Simulation summary

Crystal, Symmetry, System, Functional, Remark, Result
fluorite-type AuGa2(1 1 1) surface, -, 3.5 Å film, DFT (PBEsol), -, mean nearest-neighbor separation 2.552 angstrom; film thickness measured between the outermost atomic centers 1.167 angstrom; minimum nearest-neighbour distance 2.552 angstrom
monoclinic LaCI, "C2/m, #12", "ultrathin sheet, 2 layers", PBE+D3(BJ), -, N(E) within ~0.2 eV of E_F 0.315 states/eV per atom
trigonal Ga2NP, "P3m1, #156", -, PET-OMAD-S (machine-learned potential), -, V/N 15.5 Å³/atom
orthorhombic ordered Ge0.5Si0.5O2(1 1 0) surface, "C222_1, #20", 10.2 Å film, DFT (PBE), -, surface energy σ 0.99 J m-2
rhombohedral MnSnCl6, "R3, #146", -, rev-vdW-DF2, -, V/N 25.3 Å³/atom
monoclinic NbWS2Se2, "Cm, #8", -, PBE+D3(BJ), -, enthalpy of formation -0.88 eV per atom
Mo2S3Te, Cm, "sheet, 1 layer", PBE+D3(BJ), doubtful, electron affinity 4.51 eV
rhombohedral rhodium trifluoride (RhF3), "R-3c, #167", "neutral F vacancy, 32-atom cell, Rh-rich", DFT (PBE), -, defect formation energy 1.72 eV